DFT results

Task: estimate the PET-MAD-S 1.6 (machine-learned potential) result for hexagonal HgK₆Te₄ [P6₃mc, no. 186].
Answer: stiffness matrix element C44 7.94 GPa, Poisson's ratio (Hill) 0.304, longitudinal wave velocity of the polycrystalline aggregate 2.607 km s⁻¹, aggregate shear-wave velocity V_S 1.384 km s⁻¹ and Debye characteristic temperature from elastic data 134.4 K

Q: What does PET-OMat-S+D3(BJ) (machine-learned potential) give for ZrTiCo2Sb2 [P-4m2]?
A: The stiffness matrix element C44 is 67.08 GPa, the Poisson's ratio (Hill) is 0.264, the longitudinal wave velocity of the polycrystalline aggregate is 5.668 km s⁻¹, the aggregate shear-wave velocity V_S is 3.209 km s⁻¹ and the Debye characteristic temperature from elastic data is 410.4 K.

Q: What does PW91 give for tetragonal ordered Sc₀.₅Ga₀.₅N [P4/mmm, no. 123] (in the ScAlN₂ lattice)?
A: The stiffness matrix element C44 is 162.7 GPa.

Q: What does r2SCAN give for fluorite-type PtSn2 [Fm-3m]?
A: The stiffness matrix element C44 is 25.70 GPa, the Poisson's ratio (Hill) is 0.376, the longitudinal wave velocity of the polycrystalline aggregate is 3.709 km s⁻¹, the aggregate shear-wave velocity V_S is 1.651 km s⁻¹ and the Debye characteristic temperature from elastic data is 196.1 K.